First-principles data

According to PW6B95-D3(BJ)//ωB97X-D3(BJ), the exchange reaction TiBr₄(g) + Al(CH₃)₃(g) → Ti(CH₃)Br₃(g) + Al(CH₃)₂Br(g) (remark: not checked against measurements) has a 298 K enthalpy of the transition structure for elementary step 1 of 2 on the singlet PES relative to infinitely separated reactants of -17.2 kJ mol⁻¹. At the PW6B95-D3(BJ)//ωB97X-D3(BJ) level, the gas-phase ligand exchange IrCp(CO)2 + AlH3 → IrH(CO)2 + AlH2Cp (remark: not checked against measurements; one step's saddle wasn't found in DFT) shows a 298 K enthalpy of the transition structure for elementary step 1 of 2 on the singlet PES relative to infinitely separated reactants of 31.5 kJ mol⁻¹. According to PW6B95-D3(BJ)//ωB97X-D3(BJ), the gas-phase ligand exchange Ir(acac)(CO)2 + AlI3 → IrI(CO)2 + Al(acac)I2 (acac: acetylacetonate) (remark: not checked against measurements; one step's saddle wasn't found in DFT) has a 298 K enthalpy of the transition structure for elementary step 1 of 2 on the singlet PES relative to infinitely separated reactants of -86.5 kJ mol⁻¹. According to PW6B95-D3(BJ)//ωB97X-D3(BJ), the addition reaction MoOCl₃ + BH₃ → MoH(BH₂O)Cl₃ in the gas phase (remark: not checked against measurements; part of the path wasn't followed, so the barrier may be higher) has a transition-state enthalpy at 298 K (relative to the separated reactants, doublet path, step 2 of 2) of -24.8 kJ/mol. At the CCSD(T)//ωB97X-D3(BJ) level, the exchange reaction MoF₆(g) + AlH(CH₃)₂(g) → MoHF₅(g) + Al(CH₃)₂F(g) (remark: not checked against measurements; its basis overbinds saddles with such heavy atoms, so the barrier is probably too low) shows a 298 K enthalpy of the transition structure for elementary step 1 of 2 on the singlet PES relative to infinitely separated reactants of -5.8 kJ mol⁻¹. According to r2SCAN-D4//ωB97X-D3(BJ) (ωB97X-V for some structures), the gas-phase ligand exchange WF6 + Al(CH3)2Cl → WClF5 + Al(CH3)2F (remark: not checked against measurements) has a 298 K enthalpy of the transition structure for elementary step 2 of 2 on the singlet PES relative to infinitely separated reactants of 23.7 kJ mol⁻¹. According to r2SCAN-D4//ωB97X-D3(BJ), the exchange reaction MoOCl₄(g) + AlI₃(g) → MoOCl₃I(g) + AlClI₂(g) (remark: not checked against measurements; the saddle lies below the separated products; part of the path wasn't followed, so the barrier may be higher) has an activation enthalpy ΔH‡ at 298 K relative to separated reactants (singlet pathway) of -33.7 kJ mol⁻¹. At the PBE0-D3(BJ)//ωB97X-D3(BJ) level, the exchange reaction TiI₄(g) + BCl₃(g) → TiClI₃(g) + BCl₂I(g) (remark: not checked against measurements) shows a 298 K enthalpy of the transition structure for elementary step 2 of 2 on the singlet PES relative to infinitely separated reactants of 46.3 kJ mol⁻¹. At the PW6B95-D3(BJ)//ωB97X-D3(BJ) level, the gas-phase reaction SiH₃N(CH₃)₂ + HI → SiH₃I + HN(CH₃)₂ (remark: the same calculation in ωB97M-V missed its lab check on activation energies) shows a 298 K enthalpy of the transition structure for elementary step 2 of 2 on the singlet PES relative to infinitely separated reactants of -23.0 kJ mol⁻¹. At the PW6B95-D3(BJ)//ωB97X-D3(BJ) level, the vapor-phase reaction of Cu(acac)2 with AlH₃ to form CuH(acac) and AlH₂(acac) (acac: acetylacetonate) (remark: not checked against measurements; a far lower saddle may exist) shows a transition-state enthalpy at 298 K (relative to the separated reactants, doublet path, step 1 of 2) of -106.4 kJ/mol. According to CCSD(T)//ωB97X-D3(BJ), MoO₂Cl₂ + Si₂H₆ → MoO₂(SiH₃)Cl + SiH₃Cl (silylation, gas phase) (remark: not checked against measurements; DFT didn't confirm the whole path; part of the path wasn't followed, so the barrier may be higher; its basis overbinds saddles with such heavy atoms, so the barrier is probably too low) has an activation enthalpy ΔH‡ at 298 K relative to separated reactants (singlet pathway) of 130.6 kJ mol⁻¹. At the PBE0-D3(BJ)//ωB97X-D3(BJ) level, the formation of RhH₂Cl₃ from RhCl₃ and H₂ by gas-phase oxidative addition (remark: the same calculation in ωB97M-V missed its lab check on activation energies; a ground state's spin is unsure; one step's saddle wasn't found in DFT; a far lower saddle may exist) shows a 298 K enthalpy of the transition structure for elementary step 2 of 2 on the singlet PES relative to infinitely separated reactants of -0.4 kJ mol⁻¹. At the PW6B95-D3(BJ)//ωB97X-D3(BJ) level, the gas-phase reaction Al(CH3CH(CH3)O)(CH3)2 + cyclo[OSiH2OSiH2OSiH2] → Al(OSiH2OSiH2OSiH2OCH(CH3)2)(CH3)2 (second reactant: a molecular model of a siloxane ring of three Si; surface modeled: silica) (remark: not checked against measurements) shows a 298 K enthalpy of the transition structure for elementary step 2 of 2 on the singlet PES relative to infinitely separated reactants of -89.2 kJ mol⁻¹. At the ωB97M-V//ωB97X-D3(BJ) level, the gas-phase ligand exchange Rh(acac)(cod) + AlH3 → RhH(cod) + AlH2(acac) (acac: acetylacetonate, cod: 1,5-cyclooctadiene) (remark: not checked against measurements; a lower saddle may exist) shows a 298 K enthalpy of the transition structure for elementary step 2 of 2 on the singlet PES relative to infinitely separated reactants of -125.4 kJ mol⁻¹. At the PBE0-D3(BJ)//ωB97X-D3(BJ) level, the O-transfer channel of the gas-phase Co(CO)₃ + N₂O reaction leading to CoO(CO)₃ + N₂ (remark: the same calculation in ωB97M-V missed its lab check on activation energies; spin-contaminated) shows a transition-state enthalpy at 298 K (relative to the separated reactants, doublet path, step 1 of 2) of 90.2 kJ/mol. At the PW6B95-D3(BJ)//ωB97X-D3(BJ) level, the exchange reaction BCl₃(g) + AlH(CH₃)₂(g) → BHCl₂(g) + Al(CH₃)₂Cl(g) (remark: not checked against measurements) shows a 298 K enthalpy of the transition structure for elementary step 2 of 2 on the singlet PES relative to infinitely separated reactants of -114.0 kJ mol⁻¹. According to r2SCAN-D4//ωB97X-D3(BJ), the gas-phase insertion reaction of SiF₂ with RhCl(CO)₂ giving Rh(SiClF₂)(CO)₂ (remark: the same calculation in ωB97M-V missed its lab check on activation energies) has a 298 K enthalpy of the transition structure for elementary step 2 of 2 on the singlet PES relative to infinitely separated reactants of -200.4 kJ mol⁻¹. According to PW6B95-D3(BJ)//ωB97X-D3(BJ), the exchange reaction MoF₆(g) + Al(CH₃)₂Cl(g) → MoClF₅(g) + Al(CH₃)₂F(g) (remark: not checked against measurements) has a 298 K enthalpy of the transition structure for elementary step 1 of 2 on the singlet PES relative to infinitely separated reactants of -11.3 kJ mol⁻¹. At the PBE0-D3(BJ)//ωB97X-D3(BJ) level, the gas-phase oxidative addition WCp2 + SiH4 → WH(SiH3)Cp2 (remark: the same calculation in ωB97M-V missed its lab check on activation energies; part of the path wasn't followed, so the barrier may be higher; strong spin-orbit coupling is left out) shows a transition-state enthalpy at 298 K (relative to the separated reactants, triplet path) of 29.9 kJ/mol. At the PBE0-D3(BJ)//ωB97X-D3(BJ) level, the formation of RhH₃(CO)₃ from RhH(CO)₃ and H₂ by gas-phase oxidative addition (remark: the same calculation in ωB97M-V missed its lab check on activation energies; a lower saddle may exist) shows a 298 K enthalpy of the transition structure for elementary step 1 of 2 on the singlet PES relative to infinitely separated reactants of -3.2 kJ mol⁻¹. According to PW6B95-D3(BJ)//ωB97X-D3(BJ), the formation of RuH(CH₂CHCHCH₂)(SiH₃)(CO)₂ from Ru(CH₂CHCHCH₂)(CO)₂ and SiH₄ by gas-phase oxidative addition (remark: the same calculation in ωB97M-V missed its lab check on activation energies; a far lower saddle may exist) has a 298 K enthalpy of the transition structure for elementary step 2 of 2 on the singlet PES relative to infinitely separated reactants of -71.5 kJ mol⁻¹. At the PW6B95-D3(BJ)//ωB97X-D3(BJ) level, the gas-phase oxidative addition Ru(C2H5)Cp(CO) + CH4 → RuH(C2H5)(CH3)Cp(CO) (remark: the same calculation in ωB97M-V missed its lab check on activation energies; a lower saddle may exist) shows a 298 K enthalpy of the transition structure for elementary step 1 of 2 on the singlet PES relative to infinitely separated reactants of 58.3 kJ mol⁻¹. According to PW6B95-D3(BJ)//ωB97X-D3(BJ), the exchange reaction GaF₃(g) + AlH₃(g) → GaHF₂(g) + AlH₂F(g) (remark: not checked against measurements) has a 298 K enthalpy of the transition structure for elementary step 2 of 2 on the singlet PES relative to infinitely separated reactants of -180.6 kJ mol⁻¹. According to PBE0-D3(BJ)//ωB97X-D3(BJ), MoO₂Br₂ + Si₂H₆ → MoO₂(SiH₃)Br + SiH₃Br (silylation, gas phase) (remark: not checked against measurements; DFT didn't confirm the whole path; part of the path wasn't followed, so the barrier may be higher) has an activation enthalpy ΔH‡ at 298 K relative to separated reactants (singlet pathway) of 115.3 kJ mol⁻¹. At the ωB97M-V//ωB97X-D3(BJ) level, the gas-phase protolysis Ru(EtCp)(dmpd) + HCl → Ru(EtCp)Cl + Hdmpd (Hdmpd: 2,4-dimethyl-1,3-pentadiene, dmpd: 2,4-dimethylpentadienyl) (remark: this method missed its lab check on activation energies) shows a 298 K enthalpy of the transition structure for elementary step 2 of 2 on the singlet PES relative to infinitely separated reactants of 46.7 kJ mol⁻¹. According to PW6B95-D3(BJ)//ωB97X-D3(BJ), the gas-phase ligand exchange RhCl3 + BH3 → RhHCl2 + BH2Cl (remark: not checked against measurements; a ground state's spin is unsure; part of the path wasn't followed, so the barrier may be higher) has a 298 K enthalpy of the transition structure for elementary step 2 of 2 on the singlet PES relative to infinitely separated reactants of -140.2 kJ mol⁻¹. At the PW6B95-D3(BJ)//ωB97X-D3(BJ) level, the gas-phase addition MoO2I2 + NH3 → Mo(NH2O)(OH)I2 (remark: not checked against measurements; part of the path wasn't followed, so the barrier may be higher) shows an enthalpy of the transition state at 298 K relative to the separated reactants for step 2 of 2 on the triplet pathway of 282.8 kJ mol⁻¹. According to PW6B95-D3(BJ)//ωB97X-D3(BJ), the gas-phase oxidative addition Pt(PF3)3 + H2 → PtH2(PF3)3 (remark: the same calculation in ωB97M-V missed its lab check on activation energies; part of the path wasn't followed, so the barrier may be higher) has a 298 K enthalpy of the transition structure for elementary step 2 of 2 on the singlet PES relative to infinitely separated reactants of 38.1 kJ mol⁻¹. At the ωB97M-V//ωB97X-D3(BJ) level, the gas-phase reaction Hf(CH3O)3Cp + HOSiH2OSiH2OH → Hf(OSiH2OSiH2OH)(CH3O)3 + CpH (path: direct proton transfer from the second OH; second reactant: a molecular model of a pair of neighbouring silanols; surface modeled: silica) (remark: not checked against measurements) shows a 298 K enthalpy of the transition structure for elementary step 2 of 2 on the singlet PES relative to infinitely separated reactants of -15.0 kJ mol⁻¹. At the PW6B95-D3(BJ)//ωB97X-D3(BJ) level, the gas-phase ligand exchange Rh(cod)Cp + AlCl3 → Rh(cod)Cl + AlCpCl2 (cod: 1,5-cyclooctadiene) (remark: not checked against measurements) shows a 298 K enthalpy of the transition structure for elementary step 1 of 2 on the singlet PES relative to infinitely separated reactants of -17.7 kJ mol⁻¹. At the PW6B95-D3(BJ)//ωB97X-D3(BJ) level, the exchange reaction BBr₃(g) + AlCl₃(g) → BBr₂Cl(g) + AlBrCl₂(g) (remark: not checked against measurements) shows a 298 K enthalpy of the transition structure for elementary step 1 of 2 on the singlet PES relative to infinitely separated reactants of -27.3 kJ mol⁻¹. At the ωB97M-V//ωB97X-D3(BJ) level, the gas-phase reaction TaI₅ + N₂H₄ → Ta(NH₂NH)I₄ + HI (remark: this method missed its lab check on activation energies) shows a 298 K enthalpy of the transition structure for elementary step 2 of 2 on the singlet PES relative to infinitely separated reactants of -55.5 kJ mol⁻¹.